Computed values

trigonal Nb3WCN3 (space group P3m1)
functional: HSE
N(E) within ~0.4 eV of E_F: 0.097 states/eV per atom

monoclinic Sr4Mg2In6Al7Cd (space group C2), dopants on nearby sites
functional: r²SCAN
N(E) within ~0.4 eV of E_F: 0.259 states/eV per atom